r2SCAN on r2SCAN+rVV10 geometries predicts that a slab model of the orthorhombic Pca21 ZrO2 (111) surface (free-standing, 3 cation layers) (polar axis c, with 4 H2O taken up on each face and 1 × (H⁺ taken off on the positive face and H⁺ added on the negative face) per 46 Å² cell) (remark: not checked against measurements) has a specific surface energy (mean of both faces, relative to the crystal and free H2O at 0 K) of -0.3 J m-2, an E_rel w.r.t. monoclinic P21/c bulk and H2O(g) at 0 K of -105.6 meV per cation, a parent-crystal ΔE vs. bulk monoclinic (P21/c) of 50.0 meV per cation and a ΔE_ads per cell for H2O on the clean film (negative for exothermic adsorption) of -9.249 eV.
r2SCAN on r2SCAN+rVV10 geometries gives free-standing SnO2 in the rutile structure (P42/mnm, (101) slab, thickness = 6 cation layers) (in-plane lattice relaxed, with areas as cut, bare) (remark: not checked against measurements) a specific surface energy (mean of both faces) of 1.7 J m-2, an energy difference ΔE relative to the bulk tetragonal rutile (P42/mnm) phase of 482.0 meV per cation and a vacuum-level difference ΔE_vac between the two sides (absolute value) of 0.00 eV.
RPBE//rev-vdW-DF2 predicts that the (001) facet of Rh2Si (space group Pnma, no. 62) (outer planes as cut: Rh/Rh/Si/Rh at depths of 0.0/0.8/1.5/1.7 Å, axes: 5.5 × 3.9 × 7.4 Å) (remark: not checked against measurements) has a specific surface energy (at mid-range chemical potentials) of 2.3 J m-2.
LDA on r2SCAN+rVV10 geometries predicts that a free-standing (110) film of 8 cation layers cut from monoclinic (P21/c) HfO2 (at -1.5% biaxial strain, bare) (remark: not checked against measurements) has a specific surface energy (mean of both faces, relative to the equally strained crystal) of 1.8 J m-2, an energy with respect to strain-free monoclinic bulk (P21/c) of 513.1 meV per cation, an E_rel of the parent bulk at equal strain (ref. unstrained bulk m-phase, P21/c) of 1.2 meV per cation and a vacuum-level difference ΔE_vac between the two sides (absolute value) of 0.00 eV.
LDA on r2SCAN+rVV10 geometries gives a substrate-free ultrathin film of anatase-type TiO2 (parent space group I41/amd, (101) orientation, 4 cation layers) (2×1 cell, with 1 × (O replaced by 2 F) on each face per 39 Å² cell) (remark: not checked against measurements) a specific surface energy (mean of both faces, relative to the crystal and free HF and H2O at 0 K) of 0.1 J m-2, a surface reaction energy for HF on the bare film, per O swapped for 2 F with H2O eliminated (negative if downhill) of -1.533 eV and a vacuum-level difference ΔE_vac between the two sides (absolute value) of 0.00 eV.
LDA on rescaled PBEsol geometries predicts that the (01-19) surface of Ru (space group P63/mmc) (unreconstructed, vicinal to (0001)) (remark: not checked against measurements) has a specific surface energy of 3.5 J m-2.
DFT-PBEsol gives the (132) surface of CoSi2 (fluorite structure, unreconstructed, terrace ending in a whole Si-Co-Si layer, vicinal to (111), second lowest-energy edge termination in PBEsol at midway chemical potentials, whose least coordinated atom is Si with 5 neighbours, stoichiometric) (remark: not checked against measurements) a specific surface energy of 2.2 J m-2.
one-shot HSE06 on r2SCAN+rVV10 orbitals and geometries gives a free-standing (100) film of 6 cation layers cut from θ (C2/m) Al2O3 (indexed on a 11.8 × 2.9 × 5.6 Å cell, 2×1 cell, with 1 H2O taken up on each face per 33 Å² cell) (remark: the same calculation in r2SCAN+rVV10 missed its lab check) a specific surface energy (mean of both faces, relative to the crystal and free H2O at 0 K) of 0.4 J m-2 and an adsorption energy per H2O relative to the bare film (negative if favorable) of -0.541 eV.
PBEsol on r2SCAN+rVV10 geometries predicts that a vacuum-separated Hf0.5Zr0.5O2 (112) slab containing 8 cation planes and constructed from the tetragonal structure (space group P42/nmc) (indexed on a 3.6 × 3.6 × 5.2 Å cell, Hf and Zr in alternate planes, with 4 H2O taken up on each face per 37 Å² cell) (remark: the same calculation in r2SCAN+rVV10 missed its lab check; it may have no barrier to the lower form; only metastable) has a specific surface energy (mean of both faces, relative to the crystal and free H2O at 0 K) of -0.7 J m-2.
one-shot HSE06 on r2SCAN+rVV10 orbitals and geometries gives a (110)-cut slab of B1-MgO (Fm-3m) with 10 cationic layers and vacuum on both sides (2×2 cell, with 2 × (O added as a peroxide) on each face per 50 Å² cell) (remark: not checked against measurements) a specific surface energy (mean of both faces, relative to the crystal and free O2 at 0 K) of 2.2 J m-2, an energy relative to the bulk rock salt (Fm-3m) phase and free O2 at 0 K of 342.4 meV per cation, an energy change on O2 uptake by the bare film to form peroxide, per oxygen atom added (negative if favored) of -0.305 eV and a shift in bulk-based ionization potential from the bare-slab value (averaged over both surfaces) of 0.21 eV.
r2SCAN+rVV10 on rescaled PBEsol geometries gives the (530) facet of WSi2 (C11b structure, unreconstructed, vicinal to (110)) (remark: not checked against measurements) a specific surface energy of 2.9 J m-2.
rev-vdW-DF2 predicts that the (102) facet of NiSi (space group Pnma, no. 62) (outer planes as cut: Si/Ni/Si/Si at depths of 0.0/0.1/0.3/0.4 Å, axes: 5.2 × 3.4 × 5.6 Å) (remark: not checked against measurements) has a specific surface energy (at mid-range chemical potentials) of 2.0 J m-2, a specific surface energy (Si-poor limit) of 2.1 J m-2 and a specific surface energy (Si-rich limit) of 1.9 J m-2.
RPBE//rev-vdW-DF2 gives the (101) surface of VAl3 (space group I4/mmm) (outer planes as cut: Al/V/Al/Al at depths of 0.0/0.9/1.7/2.6 Å, axes: 3.8 × 3.8 × 8.3 Å) (remark: not checked against measurements) a specific surface energy (at mid-range chemical potentials) of 2.1 J m-2.
DFT-PBEsol predicts that the (4 3 -1)-oriented surface of MoSi2 (C11b structure, unreconstructed, vicinal to (110), third lowest-energy edge termination in PBEsol at midway chemical potentials, whose least coordinated atom is Mo with 5 neighbours, with 1 fewer Si atom per period than the crystal and its terraces would have) (remark: not checked against measurements) has a specific surface energy (chemical potentials midway between the pure elements' limits) of 2.8 J m-2.
r2SCAN+rVV10 gives a free-standing (11-20) film of 4 cation layers cut from hexagonal (P-3m1) La2O3 (indexed on a 3.9 × 3.9 × 6.1 Å cell, bare) (remark: not checked against measurements) a specific surface energy (mean of both faces) of 1.3 J m-2, an energy relative to the bulk hexagonal (P-3m1) phase of 831.6 meV per cation and a vacuum-level difference ΔE_vac between the two sides (absolute value) of 0.00 eV.
r2SCAN+rVV10 predicts that a free-standing (110) film of 16 cation layers cut from rock salt (Fm-3m) GaN (bare) (remark: not checked against measurements) has a specific surface energy (mean of both faces) of 1.2 J m-2, an energy referenced to the bulk hexagonal wurtzite (P63mc) crystal of 983.9 meV per cation, an energy of the crystal that it was cut from relative to the bulk wurtzite (P63mc) phase of 867.8 meV per cation and a vacuum-level difference ΔE_vac between the two sides (absolute value) of 0.00 eV.
rev-vdW-DF2 predicts that the (010) facet of ZrSi2 (space group Cmcm, no. 63) (outer planes as cut: Si2/Zr/Si/Si at depths of 0.0/2.1/2.9/4.5 Å, axes: 3.7 × 14.8 × 3.7 Å) (remark: not checked against measurements) has a specific surface energy (at mid-range chemical potentials) of 2.1 J m-2, a specific surface energy (Si-poor limit) of 2.2 J m-2 and a specific surface energy (Si-rich limit) of 2.0 J m-2.
r2SCAN+rVV10//rev-vdW-DF2 predicts that the (301) facet of CoSi (space group P213, no. 198) (outer planes as cut: Co/Co/Co/Si at depths of 0.0/0.1/0.3/0.6 Å) (remark: not checked against measurements) has a specific surface energy (at mid-range chemical potentials) of 2.9 J m-2.
r2SCAN+rVV10 gives a free-standing (110) film of 10 cation layers cut from zinc blende (F-43m) AlN (indexed on a 4.4 × 4.4 × 4.4 Å cell, 2×2 cell, with 3 H2O taken up on each face per 54 Å² cell) (remark: this method missed its lab check) a specific surface energy (mean of both faces, relative to the crystal and free H2O at 0 K) of -0.4 J m-2 and an adsorption energy per H2O relative to the bare film (negative if favorable) of -3.566 eV.
r2SCAN on r2SCAN+rVV10 geometries predicts that a free-standing α-Ga2O3(01-12) slab (corundum, R-3c) with 8 cation layers (indexed on a 5.0 × 5.0 × 13.4 Å cell, with 1 H2O taken up on each face per 27 Å² cell) (remark: the same calculation in r2SCAN+rVV10 missed its lab check) has a specific surface energy (mean of both faces, relative to the crystal and free H2O at 0 K) of 0.7 J m-2 and an adsorption energy per H2O relative to the bare film (negative if favorable) of -1.436 eV.
Experimentally, Mo (bcc, Im-3m) has a mean surface energy of 2.2 J/m². LDA on rescaled PBEsol geometries predicts that the (320) surface of Mo (space group Im-3m) (unreconstructed, vicinal to (110)) (remark: not checked against measurements) has a specific surface energy of 3.5 J m-2.
optB88-vdW//rev-vdW-DF2 predicts that the (110) surface of CuAl (space group C2/m) (outer planes as cut: Cu/Cu/Al/Cu at depths of 0.0/0.4/0.6/1.0 Å, axes: 12.1 × 4.1 × 6.9 Å) (remark: not checked against measurements) has a specific surface energy (at mid-range chemical potentials) of 1.7 J m-2.
Experimentally, Al (fcc, Fm-3m) has a mean surface energy of 1.1 J/m². RPBE on rescaled PBEsol geometries gives the (243) facet of Al (space group Fm-3m, no. 225) (unreconstructed, vicinal to (111)) (remark: not checked against measurements) a specific surface energy of 0.9 J m-2.
optB88-vdW//rev-vdW-DF2 gives the (001) facet of ZrAl3 (space group I4/mmm, no. 139) (outer planes as cut: Al2/Al/Zr/Al2 at depths of 0.0/2.2/2.3/4.3 Å, axes: 4.0 × 4.0 × 17.3 Å) (remark: not checked against measurements) a specific surface energy (at mid-range chemical potentials) of 1.5 J m-2.